Calculated properties

| crystal | space group | theory | hydrostatic bulk modulus [GPa] |
|---|---|---|---|
| tetragonal Zr5TiPd4 | P4/mmm, tetragonal | DFT-r2SCAN | 129 |
| tetragonal ScMnFeC2 | I-4m2, tetragonal | DFT-r2SCAN | 119 |
| monoclinic RbZnPO4 | P21, monoclinic | DFT-r2SCAN | 39.8 |
| trigonal TlAlMo2O8 | P-3m1, trigonal | DFT-r2SCAN | 34.8 |